With r²SCAN with HSE06 band edges, we obtain for Nb_{Ti} in BaTi₅O₁₁ (barium pentatitanate) (P2₁/c) (4e (0.48, 0.51, 0.73), under optimal growth conditions for forming this defect) (remark: further charges may be stable) a defect formation energy of the +1 charge state for EF at the valence band edge of -3.57 eV.
Calculations on Nb_{U} in ULi₄O₅ (I4/m) (growth conditions most conducive to defect formation) with r²SCAN with HSE06 band edges yield a defect formation energy of the 0 charge state for EF at the valence band edge of 1.48 eV and a defect formation energy of the -1 charge state for EF at the valence band edge of 2.62 eV.
Calculations on Cl on O's site in VO(PO4) (P4/n) (site 2c at 0.25 0.25 0.75, in the growth that favours it most) with r²SCAN+rVV10 with HSE06 band edges (remark: further charges may be stable) yield a defect formation energy of the +1 charge state for EF at the valence band edge of -0.43 eV and a defect formation energy of the 0 charge state for EF at the valence band edge of 1.17 eV.
With r²SCAN with HSE06 band edges, we obtain for W on Ta's site in beta-TaON (P21/c) (in the growth that favours it most) a defect formation energy of the +1 charge state for EF at the valence band edge of -1.25 eV and a defect formation energy of the 0 charge state for EF at the valence band edge of 1.27 eV.